Computed values

With B2GP-PLYP-D3(BJ)//ωB97X-D3(BJ), we obtain for dissociative electron attachment to gas-phase CH2BrI yielding I⁻ and CH2Br (remark: not checked against measurements) an Eth (thermochemical, 0 K) of -0.81 eV.
With ωB97M-V//ωB97X-D3(BJ), we obtain for the gas-phase ion-pair formation e⁻ + AlCpH → AlH⁺ + Cp⁻ + e⁻ (remark: not checked against measurements) an Eth (thermochemical, 0 K) of 8.44 eV.
With ωB97M-V//ωB97X-D3(BJ), we obtain for the GeFCl2⁺ + Cl + 2e⁻ channel in electron ionization of gaseous GeFCl3 (remark: not checked against measurements) an Eth (thermochemical, 0 K) of 12.72 eV.
With B2GP-PLYP-D3(BJ)//ωB97X-D3(BJ), we obtain for the dipolar dissociation (DD) channel e⁻ + ReOCl2 → Cl⁻ + [ReOCl]⁺ + e⁻ (gas phase) (remark: not checked against measurements) an Eth (thermochemical, 0 K) of 9.94 eV.
With ωB97M-V//ωB97X-D3(BJ), we obtain for the gas-phase dissociative ionization e⁻ + AsMe → As⁺ + CH3 + 2 e⁻ (remark: not checked against measurements; an atom's spin-orbit lowering may be too small) an Eth (thermochemical, 0 K) of 12.01 eV.
Calculations on the gas-phase dissociative ionization e⁻ + SeMe(NHMe) → SeMe + NHMe⁺ (rearranged) + 2 e⁻ with ωB97M-V//ωB97X-D3(BJ) (remark: not checked against measurements) yield an Eth (thermochemical, 0 K) of 8.12 eV.
Calculations on the gas-phase EI fragmentation pathway ScHCl2 + e⁻ → ScCl2 + H⁺ + 2e⁻ with ωB97M-V//ωB97X-D3(BJ) (remark: not checked against measurements; unsure, as CCSD(T) disagrees) yield an Eth (thermochemical, 0 K) of 16.42 eV.
Calculations on the gas-phase EI fragmentation pathway SiFBr + e⁻ → SiF + Br⁺ + 2e⁻ with CCSD(T)//ωB97X-D3(BJ) (remark: not checked against measurements) yield an Eth (thermochemical, 0 K) of 15.55 eV.
Calculations on dissociative electron ionisation of an isolated AlI molecule into Al⁺, neutral I and 2 outgoing electrons with B2GP-PLYP-D3(BJ)//ωB97X-D3(BJ) (remark: not checked against measurements) yield an Eth (thermochemical, 0 K) of 9.58 eV.
Calculations on the electron-impact fragmentation of Fe(CO)(NO)2 gas into the positive ion Fe(CO)(NO)⁺ and the negative ion NO⁻ with r2SCAN-D4//ωB97X-D3(BJ) (remark: not checked against measurements; a ground state's spin is unsure) yield an Eth (thermochemical, 0 K) of 9.83 eV.
With ωB97M-V//ωB97X-D3(BJ), we obtain for the gas-phase dissociative ionization e⁻ + Te(vinyl)Cl → Te(vinyl) + Cl⁺ + 2 e⁻ (remark: not checked against measurements) an Eth (thermochemical, 0 K) of 15.56 eV.
Calculations on the gas-phase dissociative ionization e⁻ + InH(NMe3) → InH⁺ + NMe3 + 2 e⁻ with ωB97M-V//ωB97X-D3(BJ) (remark: not checked against measurements) yield an Eth (thermochemical, 0 K) of 8.54 eV.
With B2GP-PLYP-D3(BJ)//ωB97X-D3(BJ), we obtain for the gas-phase dissociative electron attachment e⁻ + IrO2H → IrO2⁻ + H (remark: not checked against measurements) an Eth (thermochemical, 0 K) of 0.04 eV.
Calculations on the gas-phase dissociative electron attachment e⁻ + Nb(NtBu)Br → NbBr⁻ + NtBu with ωB97M-V//ωB97X-D3(BJ) (remark: not checked against measurements; a ground state's spin is unsure) yield an Eth (thermochemical, 0 K) of 4.19 eV.
Calculations on the gas-phase dissociative electron attachment e⁻ + SiHEt3 → SiHEt2⁻ + C2H5 with ωB97M-V//ωB97X-D3(BJ) (remark: not checked against measurements) yield an Eth (thermochemical, 0 K) of 2.66 eV.
Calculations on the As(SiH3)2⁺ (isomerized) + SiH3 + 2e⁻ channel in electron-impact ionization of gas-phase As(SiH3)3 with PBE0-D3(BJ)//ωB97X-D3(BJ) (remark: not checked against measurements) yield an Eth (thermochemical, 0 K) of 10.78 eV.
With ωB97M-V//ωB97X-D3(BJ), we obtain for the gas-phase dissociative electron attachment e⁻ + SiCl(NHMe) → SiCl + NHMe⁻ (remark: not checked against measurements) an Eth (thermochemical, 0 K) of 3.95 eV.
With CCSD(T)//ωB97X-D3(BJ), we obtain for the gas-phase dissociative ionization e⁻ + CHF2CF2CH2F → CH2FCF2 + CHF2⁺ + 2 e⁻ (parent molecule: 1,1,2,2,3-pentafluoropropane) an Eth (thermochemical, 0 K) of 12.69 eV.
Calculations on the gas-phase ion-pair formation e⁻ + ZnMe(NHtBu) → Zn(NHtBu)⁺ + CH3⁻ + e⁻ with ωB97M-V//ωB97X-D3(BJ) (remark: not checked against measurements) yield an Eth (thermochemical, 0 K) of 10.63 eV.
With ωB97M-V//ωB97X-D3(BJ), we obtain for dissociative electron ionisation of isolated Nb(SH)5 (products: Nb(SH)4, SH⁺, 2 e⁻) (remark: not checked against measurements) an Eth (thermochemical, 0 K) of 12.23 eV.
Calculations on the gas-phase ion-pair formation e⁻ + CH2C≡CH → CH2C⁺ + CH⁻ + e⁻ (parent molecule: propargyl radical) with r2SCAN-D4//ωB97X-D3(BJ) (remark: not checked against measurements) yield an Eth (thermochemical, 0 K) of 16.82 eV.
Calculations on the gas-phase dissociative ionization e⁻ + SnMeCl2 → SnCl2⁺ + CH3 + 2 e⁻ with B2GP-PLYP-D3(BJ)//ωB97X-D3(BJ) (remark: not checked against measurements) yield an Eth (thermochemical, 0 K) of 10.83 eV.
With B2GP-PLYP-D3(BJ)//ωB97X-D3(BJ), we obtain for the PBr3⁺ + O + 2e⁻ channel in electron ionization of gaseous POBr3 (remark: not checked against measurements) an Eth (thermochemical, 0 K) of 14.31 eV.
With PBE0-D3(BJ)//ωB97X-D3(BJ), we obtain for the gas-phase ion-pair formation e⁻ + Rh(EtCp)(CO)2 → Rh(CO)2⁺ + EtCp⁻ + e⁻ (remark: not checked against measurements; a ground state's spin is unsure) an Eth (thermochemical, 0 K) of 9.92 eV.
With ωB97M-V//ωB97X-D3(BJ), we obtain for the gas-phase dissociative electron attachment e⁻ + Hf(NMe2)2(OEt) → Hf(NMe2)2 + OEt⁻ (remark: not checked against measurements) an Eth (thermochemical, 0 K) of 3.27 eV.
Calculations on the gas-phase EI fragmentation pathway GaHBr + e⁻ → GaH + Br⁺ + 2e⁻ with CCSD(T)//ωB97X-D3(BJ) (remark: not checked against measurements) yield an Eth (thermochemical, 0 K) of 13.94 eV.
Calculations on the gas-phase dissociative ionization e⁻ + BCl2(StBu) → BCl2⁺ + StBu + 2 e⁻ with PBE0-D3(BJ)//ωB97X-D3(BJ) (remark: not checked against measurements) yield an Eth (thermochemical, 0 K) of 11.77 eV.
Calculations on dissociative electron ionisation of isolated In(SH)3 (products: In(SH)2, SH⁺, 2 e⁻) with r2SCAN-D4//ωB97X-D3(BJ) (remark: not checked against measurements) yield an Eth (thermochemical, 0 K) of 13.31 eV.
Calculations on the gas-phase dissociative ionization e⁻ + Sc(SiH3)Cl2 → ScCl2 + SiH3⁺ + 2 e⁻ with PBE0-D3(BJ)//ωB97X-D3(BJ) (remark: not checked against measurements) yield an Eth (thermochemical, 0 K) of 10.65 eV.
With r2SCAN-D4//ωB97X-D3(BJ), we obtain for the gas-phase dissociative ionization e⁻ + SiCl4(NHMe2) → SiCl4 + HNMe2⁺ + 2 e⁻ (remark: not checked against measurements) an Eth (thermochemical, 0 K) of 8.10 eV.
With ωB97M-V//ωB97X-D3(BJ), we obtain for the gas-phase ion-pair formation e⁻ + RhCp(PH3) → Rh(PH3)⁺ + Cp⁻ + e⁻ (remark: not checked against measurements; a ground state's spin is unsure) an Eth (thermochemical, 0 K) of 7.82 eV.
With PBE0-D3(BJ)//ωB97X-D3(BJ), we obtain for the TaH2⁺ + H + 2e⁻ channel in electron ionization of gaseous TaH3 (remark: not checked against measurements) an Eth (thermochemical, 0 K) of 10.52 eV.